CdHgZn2Te4 (P3m1) | DFT-PBEsol (remark: doubtful: the gap is so narrow that the bands may be inverted) | harmonic mean of the directional hole effective masses: 0.089 m_e
MgCu2SnSe3Te (Cm) | PET-OMat-S (machine-learned potential) | lowest zone-centre optic mode frequency (negative when imaginary): 48.64 1/cm
Hf2CuC (P63/mmc) | SevenNet-l3i5 (machine-learned potential) | V/N: 15.8 A^3/atom
CrHfAs2 (P-3m1) | DFT-PBEsol | V/N: 17.6 A^3/atom